Computed values

H atom on the mixed Al/Rh-terminated RhAl(110) surface bearing 8.9 CH3/nm² (surface cell area 1.01 nm²) was studied in rev-vdW-DF2, where its nearest surface Rh distance from adsorbate H equals 1.73 Å and its nearest surface Al distance from adsorbate H equals 1.92 Å.